Calculated properties

formula	symmetry	method	remark	E_form [eV/atom]
Sn2SrSe3	Immm, #71	revTPSS	-	-1.0
TiBaP2	R-3m, #166	PBEsol	-	-1.0
Ni4LaGe	Cmmm, #65	SOGGA	doubtful: it includes the strain energy of another functional's geometry	-0.5
Pt4ZrS4Se6	P3m1, #156	rev-vdW-DF2	-	-0.6
Pb4ZnS5	R-3m	r2SCAN	-	-0.6
Sc2S2Se	Immm, #71	HSE06	-	-2.1
NiW8	I4/mmm	r2SCAN	-	0.2
PbInTe2	P4/mmm, #123	SevenNet-0 (machine-learned potential)	-	-0.4
VTiMgO4	Cm, #8	WC	not the ground state; doubtful: it includes the strain energy of another functional's geometry	-2.8
Al2Mg6Sr	P4/mmm, #123	r2SCAN	-	-0.1
Ce2FeRuSi2	P-4m2	PBEsol	-	-0.7
ZnCdPbSe3	P3m1, #156	LDA	doubtful: it includes the strain energy of another functional's geometry	-0.4
Ag2USi2	P4/nmm, #129	PBEsol	-	0.1
Rh3BaGe2	P6/mmm, #191	RPA@r2SCAN	-	-0.7
Al3SiCP2N	P1, #1	r2SCAN	-	-0.5
CdLiI3	C2/m, #12	SCAN	doubtful: it includes the strain energy of another functional's geometry	-1.1
SnCu3Pt4	I4/mmm, #139	MACE-MPA-0 (machine-learned potential)	-	-0.3
BaHfP2	R-3m	r2SCAN	-	-1.3
InHfSc2	P4/mmm, #123	RPA@r2SCAN	-	-0.2
W2TiS2Se4	P3m1, #156	HSE06+D3(BJ)	doubtful: it includes the strain energy of another functional's geometry	-0.9
YWN3	R3c	RPA@r2SCAN	-	-1.0
B5AlN4As2	R3, #146	RPA@r2SCAN	-	-0.4
La6InGa	P-6m2	HSE06	doubtful: it includes the strain energy of another functional's geometry	-0.3
MnFe2Ga3	Cmmm	PBEsol	-	-0.1